Simulation summary

| Crystal | Symmetry | System | Theory | Remark | Result |
|---|---|---|---|---|---|
| perovskite-phase BaZrO3 with In occupying 1 of the Zr sites and F occupying 1 of the O sites in 8 formula units | - | lowest-energy configuration found, zero stress, space group Pm, pseudocubic axes with a ≤ b ≤ c | LDA | not checked against measurements; the cell is polar, so this may be a frozen ferroelectric's response; includes local shifts around the defects | ionic polarization P_ion (nominal charges) 1.7 μC/cm² |
| amorphous oxide with a metal composition of In:Ga:Zn = 2:1:3 | - | O atom (neighbours Ga at 1.92 Å (which has 5 O), Zn at 1.98 Å (5 O), Zn at 1.98 Å (4 O), Ga at 2.14 Å (4 O); 2.7 Å from the defect) at an O vacancy (charge 0; the missing O was bonded to 1 In, 1 Ga and 2 Zn; nearest metals Ga at 1.7 Å, In at 1.9 Å, Zn at 2.0 Å, Zn at 2.6 Å and Ga at 2.8 Å), convolved with a 1 eV broadening function, energies calibrated on the observed peak of ZnO | r²SCAN with a full core hole | not checked against measurements; a learned potential made the glass; it may ionize in a larger cell | O K-edge XAS peak cross-section (1st of 3 peaks) 0.99 Mb; maximum cross-section σ_max of O K-edge absorption peak 2 of 3 0.81 Mb; O K-edge XAS peak height (absolute cross section, 3rd of 3 peaks) 0.83 Mb |
| CoF2 (110) | - | reaction Co* + F* + HCl(g) → CoCl* + HF(g) at a top Co atom (originally bonded to 5 F), A = 1.25 nm² per surface cell | rev-vdW-DF2//r²SCAN+rVV10 | not checked against measurements; its electronic state is in doubt | reaction energy of the ligand's uptake -0.48 eV |
| P-doped β-Ga2O3 (C2/m, 4.17% of Ga sites substituted, 1.6×10²¹ cm⁻³) | - | r2SCAN cell dimensions of the dopant-free crystal, periodic neutral dopants on 4-coordinate sites with O ligands, local point group m, spin-orbit effects excluded | TASK on r²SCAN geometries | not checked against measurements; another form is close in energy, and other methods may prefer it | relative conduction band velocity at EF assuming one electron per dopant (doped over undoped, with the dopant-array band-folding correction) 0.95; Bloch character of the unfolded conduction band at the filling level for one electron per dopant atom 78 %; P-derived fraction of the conduction band (CB) at the nominal Fermi level for one electron per impurity 2.8 %; pre-doping CB weight on the replaced atom at EF for 1 e⁻ per dopant 2.2 % |
| Ga-Zn-O in the amorphous phase (Ga:Zn at. ratio 1:1) | - | Zn atom (with a share of the trapped electrons; neighbours O at 1.96, 2.10 and 2.13 Å; nearest metal Ga at 2.59 Å; 1.66 Å from the defect) at an O vacancy (charge 0; the missing O was bonded to 2 Ga and 1 Zn; nearest metals Ga at 1.6 Å, Zn at 1.7 Å, Ga at 2.8 Å, Zn at 3.0 Å and Ga at 3.2 Å) | LAK on r²SCAN geometries | such values missed their lab check; a learned potential made the glass | nuclear quadrupole coupling constant C_Q of ⁶⁷Zn 29.9 MHz; ηQ 0.87 |
| pristine Ti(0001) | - | ordered monolayer of the carboxylic acid C13H26O2 (R-COOH → RCOO* + ½ H2, R = dodecyl), packing density 3.85 molecules/nm², 2 per supercell | BEEF-vdW on rev-vdW-DF2 geometries | not checked against measurements; r2SCAN+rVV10's magnetism here may be an artefact; a carboxylate has bent over, and binds through its carbon too; without spin, though the layer may be magnetic | grafting energy per molecule from the vapour onto the ungrafted surface (favourable when negative) -5.17 eV |
| amorphous SiO2 on amorphous InGaZnO4 | - | In atom (bonded to 4 O at 2.02 to 2.19 Å and 1 N at 2.28 Å; bonded to the added N; 0.1 Å into the amorphous InGaZnO4 from the interface) at an O vacancy with added N (charge +1; 0.3 Å into the amorphous InGaZnO4 from the interface) in a stack | r²SCAN ΔSCF on HSE06 geometries | atoms' shifts narrowly missed their lab check; one small model of the interface; includes a wider rearrangement of the stack | ΔBE(In 3d) vs. the interior mean of defect-free amorphous InGaZnO4 0.44 eV |
| Hf0.5Zr0.5O2 in the tetragonal P42/nmc structure with Sc replacing 12.5% of the cations, charge-balanced by vacancies on 3.12% of the O sites | - | -2% biaxial strain relative to the polar phase's (001) plane, lowest-energy orientation for this phase, one Hf14Zr14Sc4O62 SQS cell | r2SCAN | the same calculation in r2SCAN+rVV10 missed its lab check; the polar phase is strongly distorted; the tetragonal cell has distorted in this method | ΔE vs. polar Pca21 film -6.4 meV per formula unit |
| Ta replacing Co at the coincidence interface between the Si-terminated (111) face of CoSi2 and a graphene bilayer | - | one solute atom per 1.10 nm², matched at 3:7 surface cells, rotated by 10.9°, graphene strained by 0.1% and 0.1% | RPBE+D4 | not checked against measurements; an idealized interface, with no sites tried inside the graphene; a lower, rearranged form isn't counted | segregation energy from its most stable form, off the lattice sites beside an empty Co site, in bulk CoSi2 (negative if bound) (most stable site) -1.50 eV |
| In-Zn-O in the amorphous phase (In:Zn at. ratio 5:1) | - | In atom (bonded to 5 O; 2.94 Å from the defect) at interstitial H (charge -1; as a hydroxyl; nearest metals Zn at 2.5 Å, In at 2.7 Å, In at 2.9 Å, In at 2.9 Å and In at 3.1 Å) | r2SCAN | not checked against measurements; a learned potential made the glass; it may ionize in a larger cell; metals trap two of the electrons, and in HSE06 such forms are almost never as stable as charge +1; includes a lasting rearrangement of the glass; without the cell's charged background, about 0.2 eV higher per unit of positive charge; with the core hole its sign may differ | initial-state In 1s binding energy relative to the average for indium in the defect-free film 0.35 eV; initial-state contribution to the In 1s binding energy shift, referenced to the same atom with no defect present 0.14 eV |
| ScAl7N8 | No. 8 | Ir substituting for Sc (IrSc), ordered alloy | HSE06 | - | q_max (stable charge states) 2 e |
| Ga-Zn-O in the amorphous phase (Ga:Zn at. ratio 1:5) | - | O atom (bonded to 1 Ga and 3 Zn; to 1 Ga and 2 Zn without the defect; 3.00 Å from the defect) at an O vacancy holding two H (charge 0; as two H on metals; the missing O was bonded to 4 Zn; nearest metals Zn at 1.6 Å, Zn at 2.1 Å, Zn at 2.1 Å, Zn at 2.7 Å and Zn at 3.5 Å) | LAK on r²SCAN geometries | such values missed their lab check; a learned potential made the glass; includes a lasting rearrangement of the glass; the sign means little, as η is near 1 | ¹⁷O quadrupolar coupling constant C_Q 2.54 MHz |
| the third transition state in the aqueous cleavage of the B-N bond of B(NH2)2-NHB(NH2)2 (a cluster model of boron nitride) by HF2⁻ | - | 3 further explicit waters, etchant at 1 mol/L, associative path; at this point: H transfer | B3LYP-D4/C-PCM | - | B–N(leaving group) distance 1.600 Å; magnitude of the unstable-mode frequency 716 1/cm |
| nickel monosilicide | No. 62 | complex of off-centre C_Ni with one H interstitial, MnP structure type, 96-site supercell model, r = 2.57 Å, 1 common host neighbor, C next to 4 Si and 1 Ni, H next to 2 Ni and 2 Si | r2SCAN | - | d_min(H-Ni) 1.75 Å |
| RhCl3···HN(CH3)2 reactant complex on the gas-phase protonolysis pathway to Rh(N(CH3)2)Cl2 + HCl | - | 2S+1 = 1 | PBE0-D3(BJ)//ωB97X-D3(BJ) | not checked against measurements; a ground state's spin is unsure | ΔH(298 K) relative to separated reactants -181.8 kJ mol⁻¹ |
| surface reaction SiH4* → SiH3* + H* over Ru(10-15) in the presence of 1.8 adsorbed acac groups per nm² | - | 1.69 nm² cell, acac: acetylacetonate | optB88-vdW//rev-vdW-DF2 | not checked against measurements; an adsorbed state may be short-lived; it may split as it lands | reaction energy for separately adsorbed reactants and products -0.28 eV |
| second transition state for NH3-assisted hydrolysis of the Si–N bond in the silicon nitride cluster model Si(OH)2F-NHSiH3 in aqueous solution | - | 3 further explicit waters, etchant at 1 mol/L, associative path; at this point: H transfer | B3LYP-D4/C-PCM | - | Si–N(leaving group) distance 1.866 Å; magnitude of the unstable-mode frequency 1050 1/cm |
| elementary step HCOOH* → HCO* + OH* on Ir(111) at an Cl precoverage of 7.8 nm⁻² | - | lateral cell area: 1.03 nm² | RPBE//rev-vdW-DF2 | the layer rearranges into a higher form than its reference, and a lower one may exist; the search may have missed a lower arrangement of the layer; it binds differently on the clean surface | ΔEa,app (covered − clean), with gas-phase reference states 1.60 eV |
| initially bare hexagonal La2O3(0001), after replacing 1.7 O per nm² by 2 Br each | - | reaction O(surface) + Br2(g) → 2 Br(surface) + 1/2 O2(g), 1.20 nm² cell | rev-vdW-DF2//r²SCAN+rVV10 | not checked against measurements | average reaction energy from zero to this coverage -0.91 eV |
| Tc–Re pair (neutral atoms, isolated) | - | lowest-lying state found, central collision (b = 0), energy in the centre-of-mass frame | scalar-relativistic Hartree-Fock | not checked against measurements | distance of closest approach r0 at E = 300 eV 0.947 Å; distance of closest approach r0 at E = 1000 eV 0.718 Å; distance of closest approach r0 at E = 3000 eV 0.528 Å |
| reaction Cu(dmap)2* + H* → Cu(dmap)* + Hdmap* on Al-terminated θ-CuAl2(001) | - | Hdmap: 1-dimethylamino-2-propanol, dmap: 1-dimethylamino-2-propoxide | harmonic transition-state theory on rev-vdW-DF2 | this method missed its lab check on barriers; a bond is so stretched that an adsorbate may be little more than its pieces | log10 of the forward rate constant in site⁻¹ s⁻¹ at 200 °C and unit coverages -0.3 |
| polar orthorhombic hafnium oxide | No. 29 | Sc-Ta pair (ScHf–TaHf), charge +1, spin 1/2, about C1 symmetry, nucleus: Hf with 7 O at 2.03 to 2.26 Å, 2.24 Å from the atom with the most spin | HSE06 | the electron may be partly the host's own; the isotropic part lacks core polarization | ¹⁷⁷Hf principal hyperfine coupling constant (smallest in magnitude) -14.3 MHz; ¹⁷⁷Hf A-tensor eigenvalue of intermediate magnitude -15.1 MHz; largest-magnitude principal value of the ¹⁷⁷Hf hyperfine tensor -15.3 MHz |
| the reaction Ti(N(CH3)2)2Cl2* → Ti(CH3NCH2)(N(CH3)2)Cl2* + H* on Al-terminated Al3Ti(110) precovered with 8.6 Cl per nm² | - | 1.4 nm² cell | harmonic transition-state theory on RPBE//rev-vdW-DF2 | the surface itself rearranges; may include a further rebuilding of the surface; the layer is metastable; may be too fast, as any rise to the separated fragments isn't counted; the reactant is unbound in this method, so this means little | 200 °C forward rate constant, log10(k/s⁻¹) -4.1; 300 °C forward rate constant, log10(k/s⁻¹) -1.3; 400 °C forward rate constant, log10(k/s⁻¹) 0.7 |
| pristine Cu(111) | - | surface Cu atom (bonded to 9 Cu, and to Cl of the adsorbate; level with the adsorbate-free surface's top heavy atom; one of 2 alike) beside intact adsorbed SiCl3, at a coverage of 1.14/nm² | RPBE ΔSCF on r²SCAN+rVV10 geometries | its lab check passed, but had no case like this | Cu 2p3/2 core-level binding energy (CLBE, Fermi-level reference, aligned to one measured peak) 932.60 eV; EB(Cu 2p3/2) − EB(substrate Cu 2p3/2) -0.21 eV |